Within DFT (r2SCAN), Li3Ta8Ir8Ga3Sn5 (R3m, no. 160) is found to have a bulk modulus of 195 GPa.

AcSn3 (R-3m, no. 166) was studied in DFT (r2SCAN), where its energy of formation equals -0.50 eV per atom.

Within DFT (r2SCAN), the (102) face of NbV2Si (P42/mmc, no. 131) is found to have a work function of 4.18 eV.

ZnPd7BrF15 (P1, no. 1) was studied in r²SCAN0 (remark: the magnetic order is undecided), where its net moment equals 0.08 μB per atom.

Within hybrid DFT (HSE06), KMgP (P4/nmm) is found to have a computed least direct gap of 2.54 eV, a density of 2.09 g/cm³ and an energy above competing phases of -164 meV/atom.

Within DD-r²SCANH with spin-orbit coupling, InGa2AlO6 (C2/c) is found to have an excess of the least direct gap over the band gap by DD-r2SCANH of 0.04 eV.

Within DFT (r2SCAN), HfNbAl2 (I4/mmm) is found to have an energy of formation of -0.40 eV per atom.

HfCu4Si2 (P42/mnm, no. 136) was studied in DFT (r2SCAN), where its density equals 8.74 g/cm³, its energy above competing phases equals -14 meV/atom, its cohesive energy equals 4.80 eV/atom and its states at Fermi level equals 0.32 per eV per atom.

Interstitial He in Hf6Pd4Pt4Al3Sn3 (P-4m2) was studied in DFT (r2SCAN), where its binding energy of one added He atom equals -1.03 eV, its volume that one added He atom takes up equals 2.5 Å³ and its change of the cell's net moment with one He atom added equals 0.00 μB.

Within DFT (r2SCAN), Y4ZrN5 (I4/m, no. 87) is found to have an elongation of the equilibrium shape of 1, a flatness of the equilibrium shape of 1.04, a mean surface energy of the equilibrium shape of 1.21 J/m², a formation energy of a 5 nm particle of -1.809 eV per atom and a sphericity of the equilibrium shape of 0.81.

SrTaOF5 (Pmmn, no. 59) was studied in hybrid DFT (HSE06), where its computed band gap equals 6.16 eV.

Within r²SCAN+rVV10, CsRbBa3PtHfTa2O13 (Cmcm, no. 63) is found to have a shear modulus of 64 GPa and a Young's modulus of 162 GPa.